{"formula": "WMoSe4", "sg": "C2/m", "case": "sheet, 2 layers", "xc": "HSE06 hybrid DFT", "IP [eV]": 5.40}
{"formula": "CdMnTe2 (cadmium manganese telluride)", "sg": "P-3m1", "case": "(11-20)-oriented surface, 8.5 Å film", "xc": "DFT (PBE)", "IP [eV]": 5.05}
{"formula": "Mg3Zn3SSe5", "sg": "Cm", "case": "(010) surface, 12.3 Å film", "xc": "DFT (PBE)", "IP [eV]": 6.00}
{"formula": "Janus SSeSn", "sg": "P3m1", "case": "free-standing 2D crystal, 1 layer", "xc": "r2SCAN+rVV10", "remark": "doubtful", "IP [eV]": 6.60}
{"formula": "rock-salt PbSe", "sg": "Fm-3m", "case": "(1 1 0)-oriented surface, 8.8 Å film", "xc": "HSE06 hybrid DFT", "IP [eV]": 5.04}
{"formula": "Al4AsGaP4", "sg": "R3m", "case": "(11-20)-oriented surface, 3.9 Å film", "xc": "DFT (PBEsol)", "IP [eV]": 5.88}
{"formula": "BiSbSeTe2", "sg": "R3m", "case": "free-standing 2D crystal, 2 layers", "xc": "LAK", "remark": "doubtful", "IP [eV]": 4.90}
{"formula": "As2Se3", "sg": "C2/m", "case": "free-standing 2D crystal, 2 layers", "xc": "DFT-LDA", "IP [eV]": 5.39}
{"formula": "CdZn2Te3 (cadmium zinc telluride)", "sg": "I-4m2", "case": "(1 0 0)-oriented surface, 6.6 Å film", "xc": "DFT (PBE)", "IP [eV]": 5.11}
{"formula": "NaO2Sb", "sg": "C2/c", "case": "(0 0 1)-oriented surface, 4.4 Å film", "xc": "DFT (PBEsol)", "IP [eV]": 4.94}
{"formula": "3R-MoTe2", "sg": "R3m", "case": "free-standing 2D crystal, 4 layers", "xc": "rVV10", "remark": "doubtful", "IP [eV]": 4.94, "measured": "MoTe2 (P63/mmc): ionisation energy 4.9 eV ((0001) face, photoemission)"}
{"formula": "Rb2NiTe2 (rubidium nickel telluride)", "sg": "Immm", "case": "(0 1 0)-oriented surface, 8.2 Å film", "xc": "DFT (PBE)", "IP [eV]": 3.49}